DFT results

Task: estimate the PET-OMat-S (machine-learned potential) result for rhombohedral NbMoAl10 (R-3, No. 148).
Answer: shear modulus (VRH average) 80.77 GPa, Young's modulus (Voigt–Reuss–Hill average) 193.3 GPa, single-crystal elastic constant C11 187.0 GPa, single-crystal elastic constant C12 31.27 GPa, single-crystal elastic constant C13 78.01 GPa and single-crystal elastic constant C33 229.2 GPa

Q: What does PET-OMat-S (machine-learned potential) give for triclinic Ga3Al3AsP5 (P1, No. 1)?
A: The shear modulus (VRH average) is 46.87 GPa, the Young's modulus (Voigt–Reuss–Hill average) is 116.6 GPa, the isotropic Poisson ratio (VRH) is 0.243, the empirical-model Hv is 7.078 GPa, the longitudinal sound velocity vl (polycrystalline) is 6.397 km s⁻¹ and the polycrystalline transverse sound velocity is 3.726 km s⁻¹.

Q: What does PET-OMat-S (machine-learned potential) give for monoclinic Mn2ZnS3 (C2/m, No. 12) (C2/m ordered phase) (remark: not the ground state)?
A: The shear modulus (VRH average) is 37.19 GPa, the Young's modulus (Voigt–Reuss–Hill average) is 93.53 GPa, the maximum zone-centre vibrational frequency of the computational cell is 261.1 cm-1, the relative energy E_rel (reference: Immm ordering) is 1.033 meV atom⁻¹, the isotropic Poisson ratio (VRH) is 0.257 and the longitudinal sound velocity vl (polycrystalline) is 5.104 km s⁻¹.

Q: What does SevenNet-0 (machine-learned potential) give for orthorhombic ordered In0.5Ga0.5Sb (Ima2, No. 46)?
A: The shear modulus (VRH average) is 12.97 GPa, the Young's modulus (Voigt–Reuss–Hill average) is 34.78 GPa, the maximum zone-centre vibrational frequency of the computational cell is 170.8 cm-1, the relative energy E_rel (reference: P-4m2 ordering) is 1.765 meV atom⁻¹, the isotropic Poisson ratio (VRH) is 0.341 and the empirical-model Hv is 1.958 GPa.